DFT results

rev-vdW-DF2 predicts that decomposition of adsorbed CH2NH to adsorbed CH2 and adsorbed NH on the Mo(321) surface (remark: not checked against measurements) has a reaction energy (each species adsorbed separately) of -0.76 eV.